Calculated properties

ZrNiSb (space group Pnma) by r2SCAN -> shear modulus G 59 GPa, Young's modulus of elasticity 156 GPa
trigonal LiFeW3Cl12 (space group P312, trigonal) by r2SCAN+U+rVV10 -> cell volume per atom 22.6 A^3/atom
triclinic Hf4TaNb3O18 (space group P1, triclinic) by r2SCAN+rVV10 -> cell volume per atom 10.2 A^3/atom
triclinic manganese tetrafluoride (space group P-1, triclinic) by r2SCAN+U (remark: the magnetic order is undecided) -> net magnetization 0.60 Bohr magnetons per atom